* Sc2NiPdSb2 (Pm): r2SCAN electrons per atom (filled shells, Sb 5s) 1.6, band centre from the valence band top (filled shells, Sb 5s) -10.34 eV, electrons per atom (filled shells, Sb 5p) 3.9, band centre from the valence band top (filled shells, Sb 5p) -3.60 eV
* Cs3WH7 (Fmm2, No. 42): HSE06 sizes of the largest moments within atomic spheres (W) 0.58 μB
* Pt11In5 (P2/m, No. 10): r2SCAN states at Fermi level with spin-orbit coupling 0.41 per eV per atom
* C8H6O2N2S4 (P-1): r2SCAN+rVV10 energy of formation -0.15 eV/atom
* FeRuRh4 (Pmmm, No. 47): r2SCAN nearest neighbours (Rh–Rh) 2.62 Å, nearest neighbours (Fe–Rh) 2.65 Å, nearest neighbours (Ru–Rh) 2.66 Å
* SrPdGaSi2 (I-4m2, No. 119): r2SCAN states at the Fermi level 0.23 per eV per atom
* HfNiZn11 (C2/m, No. 12): r2SCAN mean Bader basin volume (Hf) 16.1 Å³, mean Bader basin volume (Ni) 13.0 Å³, mean Bader basin volume (Zn) 14.0 Å³
* Y2Pd3AuGa4 (P-4m2, No. 115): r2SCAN interband ε2 (0.5 eV) 102, interband ε2 (0.75 eV) 50, interband ε2 (1 eV) 32, interband ε2 (1.25 eV) 20, interband ε2 (1.5 eV) 14, interband ε2 (2 eV) 9.2
* Sc2WRu5B2 (P4/mbm): r2SCAN elastic constant (C11) 399 GPa, elastic constant (C12) 196 GPa, elastic constant (C13) 159 GPa, elastic constant (C33) 465 GPa, elastic constant (C44) 123 GPa, elastic constant (C66) 127 GPa
* Ba2Sr6RhAu (Fm-3m, No. 225): r2SCAN sizes of spin moments (with spin-orbit coupling, Ba) 0.15 μB, sizes of spin moments (with spin-orbit coupling, Rh) 0.19 μB, net spin moment (with spin-orbit coupling) 1.08 μB per formula unit
* V3Mo3Si2 (Pmm2, No. 25): r2SCAN states at the Fermi level per eV per atom of its element (V 3d) 0.57, states at the Fermi level per eV per atom of its element (Mo 4d) 0.32, states at the Fermi level per eV per atom of its element (Si 3p) 0.075
* Sr2LaNbO6 (P2_1/c, No. 14): r2SCAN shifted to the HSE06 gap onset of direct absorption at 1 per μm 5.09 eV, calculated onset above band gap 0.35 eV, onset of direct absorption at 10 per μm 5.35 eV, direct absorption at 589 nm 0.00 per μm, efficiency of an ideal solar cell 0.5 μm thick by direct absorption 0.0 %
* TiPdPtZn (I-4m2): r2SCAN states at the Fermi level 0.20 per eV per atom
* Hf3NiIr2ZnGa2 (Amm2, No. 38): r2SCAN mean interband ε2 from 800 to 2500 nm 33
* Pd6Ge2As (P-62m, No. 189): r2SCAN reflectance (450 nm) 52 %, reflectance (550 nm) 60 %, reflectance (633 nm) 60 %, reflectance (650 nm) 59 %
* Pd4Al3Si (R3, No. 146): r2SCAN (remark: metallic, and in good metals electrons carry most of the heat) bulk over shear modulus 2.29, longitudinal sound speed 5.87 km/s, transverse sound speed 3.08 km/s, mean sound speed 3.45 km/s, Debye temperature 424 K, minimum lattice thermal conductivity 1.1 W/(m K)